{"compound": "cubic YGa", "space_group": "Pm-3m, No. 221", "method": "r²SCAN with the RPA's correction", "mean energy of a set of vacancies with the RPA's correction [eV]": 1.16}